{"formula": "product complex of the gas-phase reaction Si(CH3)3(NHSi(CH3)3) + Si(OH)3(Si(OH)3) → Si(CH3)3(Si(OH)3) + Si(CH3)3(NHSi(OH)3)", "case": "singlet; second reactant: a molecular model of an oxygen vacancy, which is an Si-Si bond; surface modeled: silica", "xc": "ωB97X-D3(BJ)", "entropy at 298 K and 1 bar relative to the separated reactants [J/(mol K)]": -192.7, "total Hirshfeld charge on the first reactant's atoms [e]": -0.05}
{"formula": "intermediate species in the vapor-phase ligand exchange of In(CH₃)₃ with AlH(CH₃)₂ producing InH(CH₃)₂ and Al(CH₃)₃", "case": "singlet, with both the old and the new bonds", "xc": "ωB97X-D3(BJ)", "entropy at 298 K and 1 bar relative to the separated reactants [J/(mol K)]": -182.8, "In-Al distance (additional bond between the two reactants) [Å]": 2.75, "In-Al Mayer bond order (additional bond between the two reactants)": 0.19, "total Hirshfeld charge on the first reactant's atoms [e]": 0.12}
{"formula": "the reactant complex of the gas-phase ligand exchange Cu(iPr-amd) + AlH(CH3)2 → CuH + Al(iPr-amd)(CH3)2", "case": "singlet; iPr-amd: N,N'-diisopropylacetamidinate", "xc": "ωB97X-D3(BJ)", "entropy at 298 K and 1 bar relative to the separated reactants [J/(mol K)]": -210.6, "Cu-Al distance (additional bond between the two reactants) [Å]": 2.38, "Cu-Al Mayer bond order (additional bond between the two reactants)": 0.29, "Cu-C distance (additional bond between the two reactants) [Å]": 1.96, "Cu-C Mayer bond order (additional bond between the two reactants)": 0.74, "total Hirshfeld charge on the first reactant's atoms [e]": 0.28}
{"formula": "intermediate of the gas-phase ligand exchange Pt(MeCp)(CH3)3 + AlCl3 → Pt(CH3)3Cl + Al(MeCp)Cl2", "case": "singlet, with both the old and the new bonds", "xc": "ωB97X-D3(BJ)", "entropy at 298 K and 1 bar relative to the separated reactants [J/(mol K)]": -197.6, "Pt-Cl distance (additional bond between the two reactants) [Å]": 2.60, "Pt-Cl Mayer bond order (additional bond between the two reactants)": 0.26, "total Hirshfeld charge on the first reactant's atoms [e]": 0.17}
{"formula": "intermediate species in the vapor-phase ligand exchange of TaF₅ with AlH(CH₃)₂ producing TaHF₄ and Al(CH₃)₂F", "case": "singlet, with both the old and the new bonds", "xc": "ωB97X-D3(BJ)", "entropy at 298 K and 1 bar relative to the separated reactants [J/(mol K)]": -171.4, "Ta-Al distance (additional bond between the two reactants) [Å]": 2.97, "Ta-Al Mayer bond order (additional bond between the two reactants)": 0.15, "total Hirshfeld charge on the first reactant's atoms [e]": -0.06}
{"formula": "the reactant complex of the gas-phase ligand exchange Pt(MeCp)(CH3)3 + BCl3 → Pt(MeCp)(CH3)2Cl + BCl2CH3", "case": "singlet", "xc": "ωB97X-D3(BJ)", "entropy at 298 K and 1 bar relative to the separated reactants [J/(mol K)]": -201.3, "Pt-Cl distance (additional bond between the two reactants) [Å]": 2.59, "Pt-Cl Mayer bond order (additional bond between the two reactants)": 0.32, "C-B distance (additional bond between the two reactants) [Å]": 1.63, "C-B Mayer bond order (additional bond between the two reactants)": 1.00, "total Hirshfeld charge on the first reactant's atoms [e]": 0.24}
{"formula": "product complex of the gas-phase protolysis Co(tmeda)Cl2 + HI → Co(tmeda)ClI + HCl", "case": "quartet; tmeda: tetramethylethylenediamine", "xc": "ωB97X-D3(BJ)", "entropy at 298 K and 1 bar relative to the separated reactants [J/(mol K)]": -135.4, "total Hirshfeld charge on the first reactant's atoms [e]": 0.18, "net spin population on the first reactant's atoms": 2.91}
{"formula": "product complex of the gas-phase reaction Hf(N(CH3)2)3Cp + SiH3OH → Hf(N(CH3)2)2(OSiH3)Cp + HN(CH3)2", "case": "singlet; second reactant: a molecular model of a lone silanol, in its smallest model; surface modeled: silica", "xc": "ωB97X-D3(BJ)", "entropy at 298 K and 1 bar relative to the separated reactants [J/(mol K)]": -195.6, "total Hirshfeld charge on the first reactant's atoms [e]": 0.23}
{"formula": "pre-reaction complex of the gas-phase protolysis Al(CH₃)₃ + HN(CH₃)₂ → Al(N(CH₃)₂)(CH₃)₂ + CH₄", "case": "singlet", "xc": "ωB97X-D3(BJ)", "entropy at 298 K and 1 bar relative to the separated reactants [J/(mol K)]": -167.1, "total Hirshfeld charge on the first reactant's atoms [e]": -0.33}
{"formula": "association complex formed by Ta(CH₃)₃Cl₂ and Si₂H₆ in the gas phase before they exchange ligands to yield TaH(CH₃)₃Cl and SiH₃SiH₂Cl", "case": "singlet", "xc": "ωB97X-D3(BJ)", "entropy at 298 K and 1 bar relative to the separated reactants [J/(mol K)]": -130.5, "total Hirshfeld charge on the first reactant's atoms [e]": 0.03}
{"formula": "pre-reaction complex in the gas-phase reaction of MoOF₄ with cyclo[OSiH₂OSiH₂] to give MoO(OSiH₂OSiH₂F)F₃", "case": "singlet; second reactant: a molecular model of a siloxane ring of two Si; surface modeled: silica", "xc": "ωB97X-D3(BJ)", "entropy at 298 K and 1 bar relative to the separated reactants [J/(mol K)]": -143.4, "total Hirshfeld charge on the first reactant's atoms [e]": -0.12}
{"formula": "reactant complex for gas-phase abstraction from WOF₄ by CH₃ to give WOF₃ and CH₃F", "case": "doublet", "xc": "ωB97X-D3(BJ)", "entropy at 298 K and 1 bar relative to the separated reactants [J/(mol K)]": -106.0, "W-C distance (additional bond between the two reactants) [Å]": 2.82, "W-C Mayer bond order (additional bond between the two reactants)": 0.28, "total Hirshfeld charge on the first reactant's atoms [e]": -0.13, "net spin population on the first reactant's atoms": 0.15}
{"formula": "the reactant complex of the gas-phase protolysis Pt(acac)2 + N2H4 → Pt(NH2NH)(acac) + Hacac", "case": "singlet; Hacac: acetylacetone (enol), acac: acetylacetonate", "xc": "ωB97X-D3(BJ)", "entropy at 298 K and 1 bar relative to the separated reactants [J/(mol K)]": -128.6, "total Hirshfeld charge on the first reactant's atoms [e]": 0.08}
{"formula": "entrance-channel complex of the gas-phase CuCl + SiH₂Cl₂ → CuH(SiHCl₂)Cl oxidative addition", "case": "singlet", "xc": "ωB97X-D3(BJ)", "entropy at 298 K and 1 bar relative to the separated reactants [J/(mol K)]": -134.3, "Cu-Cl distance (additional bond between the two reactants) [Å]": 2.21, "Cu-Cl Mayer bond order (additional bond between the two reactants)": 0.50, "total Hirshfeld charge on the first reactant's atoms [e]": -0.16}
{"formula": "post-reaction complex of the ligand exchange Ti(CH₃)Cl₃ + BH₃ → TiHCl₃ + BH₂CH₃ in the gas phase", "case": "singlet", "xc": "ωB97X-D3(BJ)", "entropy at 298 K and 1 bar relative to the separated reactants [J/(mol K)]": -162.8, "Ti-B distance (additional bond between the two reactants) [Å]": 2.11, "Ti-B Mayer bond order (additional bond between the two reactants)": 0.71, "Ti-H distance (additional bond between the two reactants) [Å]": 1.91, "Ti-H Mayer bond order (additional bond between the two reactants)": 0.32, "total Hirshfeld charge on the first reactant's atoms [e]": 0.03}
{"formula": "the reactant complex of the gas-phase reaction HF + Si(NH2)3 → H + SiF(NH2)3", "case": "doublet; second reactant: a molecular model of a K centre, which is a threefold Si with an unpaired electron; surface modeled: silicon nitride", "xc": "ωB97X-D3(BJ)", "entropy at 298 K and 1 bar relative to the separated reactants [J/(mol K)]": -122.5, "H-N distance (additional bond between the two reactants) [Å]": 1.65, "H-N Mayer bond order (additional bond between the two reactants)": 0.17, "total Hirshfeld charge on the first reactant's atoms [e]": -0.15, "net spin population on the first reactant's atoms": 0.01}
{"formula": "reactant complex of the gas-phase reaction Mo(MeCp)(CO)(NO) + Si(OH)2(OSiH3)2 → MoH(OSi(OH)(OSiH3)2)(MeCp)(CO)(NO)", "case": "singlet; second reactant: a molecular model of a geminal silanol; surface modeled: silica", "xc": "ωB97X-D3(BJ)", "entropy at 298 K and 1 bar relative to the separated reactants [J/(mol K)]": -226.3, "Mo-Si distance (additional bond between the two reactants) [Å]": 2.54, "Mo-Si Mayer bond order (additional bond between the two reactants)": 0.76, "Mo-H distance (additional bond between the two reactants) [Å]": 1.70, "Mo-H Mayer bond order (additional bond between the two reactants)": 0.55, "C-Si distance (additional bond between the two reactants) [Å]": 2.69}
{"formula": "the reactant complex of the gas-phase abstraction CrO2Cl2 + H → CrO2Cl + HCl", "case": "doublet", "xc": "ωB97X-D3(BJ)", "entropy at 298 K and 1 bar relative to the separated reactants [J/(mol K)]": -53.7, "total Hirshfeld charge on the first reactant's atoms [e]": -0.02, "net spin population on the first reactant's atoms": 0.03}
{"formula": "reactant complex of the gas-phase oxygen transfer RhCl(CO)2 + N2O → RhOCl(CO)2 + N2", "case": "singlet", "xc": "ωB97X-D3(BJ)", "entropy at 298 K and 1 bar relative to the separated reactants [J/(mol K)]": -145.7, "Rh-N distance (additional bond between the two reactants) [Å]": 2.12, "Rh-N Mayer bond order (additional bond between the two reactants)": 0.22, "total Hirshfeld charge on the first reactant's atoms [e]": -0.14}
{"formula": "the reactant complex of the gas-phase abstraction Ru(PhEt)(chd) + OH → Ru(cyclo[CH2CHCHCHCHCH])(PhEt) + H2O", "case": "doublet; PhEt: ethylbenzene, chd: 1,3-cyclohexadiene", "xc": "ωB97X-D3(BJ)", "entropy at 298 K and 1 bar relative to the separated reactants [J/(mol K)]": -143.9, "Ru-O distance (additional bond between the two reactants) [Å]": 1.95, "Ru-O Mayer bond order (additional bond between the two reactants)": 0.86, "total Hirshfeld charge on the first reactant's atoms [e]": 0.32, "net spin population on the first reactant's atoms": 0.85}
{"formula": "an intermediate of the gas-phase ligand exchange Rh(CH2CHCH2)3 + AlI3 → Rh(CH2CHCH2)2I + Al(CH2CHCH2)I2", "case": "singlet, with both the old and the new bonds", "xc": "ωB97X-D3(BJ)", "entropy at 298 K and 1 bar relative to the separated reactants [J/(mol K)]": -188.0, "total Hirshfeld charge on the first reactant's atoms [e]": 0.26}
{"formula": "product complex of the gas-phase ligand exchange InCp + Al(CH3)3 → In(CH3) + Al(CH3)2Cp", "case": "singlet", "xc": "ωB97X-D3(BJ)", "entropy at 298 K and 1 bar relative to the separated reactants [J/(mol K)]": -166.9, "In-C distance (additional bond between the two reactants) [Å]": 2.61, "In-C Mayer bond order (additional bond between the two reactants)": 0.32, "total Hirshfeld charge on the first reactant's atoms [e]": 0.17}
{"formula": "complex formed between MoOCl₄ and Si(NH₂)(OSiH₃)₃ in the gas phase before they react to yield MoO(NH₂)Cl₃ and SiCl(OSiH₃)₃", "case": "singlet; second reactant: a molecular model of an amino group on oxide; surface modeled: silicon oxynitride", "xc": "ωB97X-D3(BJ)", "entropy at 298 K and 1 bar relative to the separated reactants [J/(mol K)]": -198.8, "total Hirshfeld charge on the first reactant's atoms [e]": 0.00}
{"formula": "pre-reactive complex for the silylation reaction AlH(CH₃)₂ + Si₂Cl₆ → Al(SiCl₃)(CH₃)₂ + SiHCl₃ in the gas phase", "case": "singlet", "xc": "ωB97X-D3(BJ)", "entropy at 298 K and 1 bar relative to the separated reactants [J/(mol K)]": -157.0, "Al-Cl distance (additional bond between the two reactants) [Å]": 2.51, "Al-Cl Mayer bond order (additional bond between the two reactants)": 0.33, "total Hirshfeld charge on the first reactant's atoms [e]": -0.13}
{"formula": "the reactant complex of the gas-phase insertion TaI5 + SiH2 → Ta(SiH2I)I4", "case": "singlet", "xc": "ωB97X-D3(BJ)", "entropy at 298 K and 1 bar relative to the separated reactants [J/(mol K)]": -153.3, "Ta-H distance (additional bond between the two reactants) [Å]": 1.94, "Ta-H Mayer bond order (additional bond between the two reactants)": 0.40, "total Hirshfeld charge on the first reactant's atoms [e]": 0.11}
{"formula": "reactant complex of the gas-phase reaction Si(CH3)3(N(CH3)2) + B(OH)(OSiH3)2 → Si(CH3)3(OB(OSiH3)2) + HN(CH3)2", "case": "singlet; second reactant: a molecular model of boron's hydroxyl; surface modeled: silica", "xc": "ωB97X-D3(BJ)", "entropy at 298 K and 1 bar relative to the separated reactants [J/(mol K)]": -172.7, "total Hirshfeld charge on the first reactant's atoms [e]": 0.14}
{"formula": "intermediate of the gas-phase oxidative addition Rh(EtCp) + H2 → RhH2(EtCp)", "case": "triplet, with both the old and the new bonds", "xc": "ωB97X-D3(BJ)", "entropy at 298 K and 1 bar relative to the separated reactants [J/(mol K)]": -102.9, "total Hirshfeld charge on the first reactant's atoms [e]": 0.01, "net spin population on the first reactant's atoms": 1.93}
{"formula": "the reactant complex of the gas-phase ligand exchange Co(CH2CHCH2)(CO)3 + AlH3 → CoH(CO)3 + AlH2(CH2CHCH2)", "case": "singlet", "xc": "ωB97X-D3(BJ)", "entropy at 298 K and 1 bar relative to the separated reactants [J/(mol K)]": -157.6, "Co-Al distance (additional bond between the two reactants) [Å]": 2.72, "Co-Al Mayer bond order (additional bond between the two reactants)": 0.29, "total Hirshfeld charge on the first reactant's atoms [e]": 0.30}
{"formula": "reactant complex of the gas-phase abstraction Rh(cod)Cp + CH3 → Rh(cyclo[CH2CH2CHCHCH2CHCHCH])Cp + CH4", "case": "doublet; cod: 1,5-cyclooctadiene", "xc": "ωB97X-D3(BJ)", "entropy at 298 K and 1 bar relative to the separated reactants [J/(mol K)]": -106.9, "total Hirshfeld charge on the first reactant's atoms [e]": 0.00, "net spin population on the first reactant's atoms": 0.02}
{"formula": "association complex formed by NbI₅ and BH₃ in the gas phase before they exchange ligands to yield NbHI₄ and BH₂I", "case": "singlet", "xc": "ωB97X-D3(BJ)", "entropy at 298 K and 1 bar relative to the separated reactants [J/(mol K)]": -120.0, "total Hirshfeld charge on the first reactant's atoms [e]": 0.33}
{"formula": "the product complex of the gas-phase abstraction MoH2Cp2 + Cl → MoHCp2 + HCl", "case": "doublet", "xc": "ωB97X-D3(BJ)", "entropy at 298 K and 1 bar relative to the separated reactants [J/(mol K)]": -93.4, "total Hirshfeld charge on the first reactant's atoms [e]": 0.19, "net spin population on the first reactant's atoms": 1.00}
{"formula": "reactant complex of the gas-phase ligand exchange Cu(Me-amd) + SiH3N(CH3)2 → Cu(N(CH3)2) + SiH3N(C(CH3)(NCH3))(CH3)", "case": "singlet; Me-amd: N,N'-dimethylacetamidinate", "xc": "ωB97X-D3(BJ)", "entropy at 298 K and 1 bar relative to the separated reactants [J/(mol K)]": -193.6, "total Hirshfeld charge on the first reactant's atoms [e]": -0.12}